Calculated properties

DFT-r2SCAN gives an In atom (bonded to 6 O; 3.75 Å from the defect) at an O vacancy with one H 2.3 Å away (charge -1; as H on metal; the missing O was bonded to 1 In and 2 Zn; the metals nearest to the vacant site are Zn at 1.5 Å, Zn at 1.6 Å, In at 1.8 Å, In at 3.0 Å and In at 3.7 Å) in amorphous In-Zn-O with In:Zn = 5:1 (remark: not checked against measurements; a learned potential made the glass; it may ionize in a larger cell; metals trap two of the electrons, and in HSE06 such forms are almost never as stable as charge +1; without the cell's charged background, about 0.2 eV higher per unit of positive charge; with the core hole its sign may differ) an initial-state chemical shift of the In 1s binding energy from its mean in the defect-free film of -0.33 eV and a defect-induced initial-state shift in the In 1s binding energy of the same atom of 0.04 eV.

DFT-r2SCAN predicts that an In atom (bonded to 5 O; 3.45 Å from the defect) at an O vacancy (charge +2; the missing O was bonded to 1 In and 3 Zn; nearest metals Zn at 1.8 Å, Zn at 2.0 Å, In at 2.7 Å, Zn at 2.7 Å and In at 3.3 Å) in amorphous In-Zn-O with In:Zn = 2:1 (remark: not checked against measurements; a learned potential made the glass; without the cell's charged background, about 0.2 eV higher per unit of positive charge; with the core hole its sign may differ) has an initial-state chemical shift of the In 1s binding energy from its mean in the defect-free film of 0.16 eV and a defect-induced initial-state shift in the In 1s binding energy of the same atom of -0.02 eV.

DFT-r2SCAN predicts that an In atom (bonded to 5 O and 1 H; to 6 O without the defect; 2.04 Å from the defect) at an O vacancy holding two H (charge 0; as two H on metals; the missing O was bonded to 4 In; nearest metals In at 2.1 Å, In at 2.2 Å, In at 2.4 Å, In at 2.9 Å and In at 3.9 Å) in In2O3 with an amorphous structure (remark: not checked against measurements; a learned potential made the glass; with the core hole its sign may differ) has an initial-state chemical shift of the In 1s binding energy from its mean in the defect-free film of 0.26 eV and a defect-induced initial-state shift in the In 1s binding energy of the same atom of 0.18 eV.

DFT-r2SCAN gives an In atom (bonded to 6 O; to 5 O without the defect; 2.07 Å from the defect) at an O vacancy (charge +2; the missing O was bonded to 3 In and 1 Ga; nearest metals Ga at 1.8 Å, In at 2.1 Å, In at 2.1 Å, In at 2.6 Å and Ga at 3.8 Å) in amorphous In-Ga-O with In:Ga = 2:1 (remark: not checked against measurements; a learned potential made the glass; includes a lasting rearrangement of the glass; without the cell's charged background, about 0.2 eV higher per unit of positive charge; with the core hole its sign may differ) an initial-state chemical shift of the In 1s binding energy from its mean in the defect-free film of -0.04 eV and a defect-induced initial-state shift in the In 1s binding energy of the same atom of -0.09 eV.

DFT-r2SCAN gives an In atom (bonded to 6 O; 3.91 Å from the defect) at an O vacancy (charge 0; the missing O was bonded to 3 In and 1 Ga; nearest metals In at 1.7 Å, Ga at 1.8 Å, In at 2.2 Å, In at 2.6 Å and Ga at 3.0 Å) in amorphous In-Ga oxide (In:Ga = 1:1) (remark: not checked against measurements; a learned potential made the glass; with the core hole its sign may differ) an initial-state chemical shift of the In 1s binding energy from its mean in the defect-free film of -0.36 eV and a defect-induced initial-state shift in the In 1s binding energy of the same atom of 0.15 eV.

DFT-r2SCAN gives an In atom (bonded to 6 O; 2.63 Å from the defect) at interstitial H (charge -1; as a hydroxyl; nearest metals In at 2.6 Å, In at 2.6 Å, Ga at 2.7 Å, Ga at 2.8 Å and Ga at 3.0 Å) in amorphous In-Ga-Zn-O (In:Ga:Zn = 1:2:1) (remark: not checked against measurements; a learned potential made the glass; metals trap two of the electrons, and in HSE06 such forms are almost never as stable as charge +1; includes a lasting rearrangement of the glass; without the cell's charged background, about 0.2 eV higher per unit of positive charge; with the core hole its sign may differ) an initial-state chemical shift of the In 1s binding energy from its mean in the defect-free film of -0.49 eV and a defect-induced initial-state shift in the In 1s binding energy of the same atom of 0.16 eV.